Calculations on Sr3MgPtO6 (#167) (-0.8% [1-100] uniaxial strain) with LDA yield a calculated Eg^dir of 2.764 eV.
With mBJ+SOC, we obtain for YSeH (P-6m2) (+1.5% biaxial strain in the (0001) plane, other dimensions held) a calculated Eg^dir of 2.506 eV.
Calculations on Pb3Ti2SnO9 (#8) (applied [001]–[010] shear of +4.5%) with PBEsol yield a calculated Eg^dir of 2.434 eV.
Calculations on ordered In0.25Al0.75As (#215) with B3LYP yield a calculated Eg^dir of 2.408 eV.